First-principles data

With DFT-LDA, we obtain for BaZrO$_3$ (perovskite, 8 f.u. cell, 1 C in place of Zr) (stress-free, space group Cm, pseudocubic axes a ≤ b ≤ c) (remark: not checked against measurements; the cell is polar, so this may be a frozen ferroelectric's response; includes local shifts around the defects) an ionic polarisation using formal charges of 25.9 μC/cm².
With DFT (PBEsol), we obtain for anatase TiO2 with 4 V for Ti and 1 Ti vacancy in 16 formula units (lowest arrangement found, stress-free, space group C2, the ideal anatase cell's axes a ≤ b) (remark: not checked against measurements; the cell is polar, so this may be a frozen ferroelectric's response; includes local shifts around the defects) an ionic polarisation using formal charges of 10.6 μC/cm².
Calculations on the 8-formula-unit perovskite CaTiO$_3$ cell containing 2 Bi in place of Ca and 1 vacant Ca site (lowest arrangement found, stress-free, space group Pm, pseudocubic axes a ≤ b ≤ c) with DFT-LDA (remark: not checked against measurements; the perovskite cell's tilts and polarity may come from its cation order; the cell is polar, so this may be a frozen ferroelectric's response; includes local shifts around the defects) yield an ionic polarisation using formal charges of 13.1 μC/cm².
With DFT-LDA, we obtain for perovskite PbTiO3 with 1 Zr for Ti in 8 formula units (stress-free, space group P4mm, pseudocubic axes a ≤ b ≤ c) (remark: not checked against measurements; functionals give different forms of the perovskite cell; the cell is polar, so this may be a frozen ferroelectric's response; includes local shifts around the defects) an ionic polarisation using formal charges of 53.1 μC/cm².
With DFT-LDA, we obtain for anatase TiO2 with 1 Sc for Ti and 1 interstitial Li in 16 formula units (lowest arrangement found, stress-free, space group Pmm2, the ideal anatase cell's axes a ≤ b) (remark: not checked against measurements; the cell is polar, so this may be a frozen ferroelectric's response; includes local shifts around the defects) an ionic polarisation using formal charges of 1.1 μC/cm².